Fe4STe3 (space group I4mm), at 12 GPa by PBE+D3(BJ) → electronic density of states near the Fermi level (within about 0.2 eV) 0.657 states/eV per atom, spin polarization near the Fermi level -1.51 %, maximum atom-resolved spin moment 1.811 Bohr magnetons
YRe2SiC (space group Cmcm) by PBE → electronic density of states near the Fermi level (within about 0.2 eV) 0.426 states/eV per atom